Formula & Symmetry & System & Method & Remark & Result \\
\hline
KMnHP$_{3}$O$_{10}$ & C2/c & - & r²SCAN+U & has imaginary modes & most imaginary phonon frequency -411 cm-1; highest phonon frequency 1448 cm-1; highest longitudinal phonon frequency at gamma 1448 cm-1 \\
CaCuMg$_{30}$O$_{32}$ & P4/mmm & at 600 kelvin & r²SCAN & - & frequency below which heat is carried in 100 nm grains (50%) 136 cm-1; frequency below which heat is carried in 100 nm grains (90%) 369 cm-1 \\